## gas-phase reaction [MoI4]2 → 2 MoI4
ωB97M(2)//PBE0-D3(BJ) results
remark: not checked against measurements; a ground state's spin is unsure
enthalpy of dissociation at 298 K: 62.6 kJ mol⁻¹

## reactant complex of the gas-phase oxidative addition Ir(acac)(cod) + HCl → IrH(acac)(cod)Cl, singlet; acac: acetylacetonate, cod: 1,5-cyclooctadiene
PBE0-D3(BJ)//ωB97X-D3(BJ) results
remark: not checked against measurements
ΔH(298 K) relative to separated reactants: -40.8 kJ mol⁻¹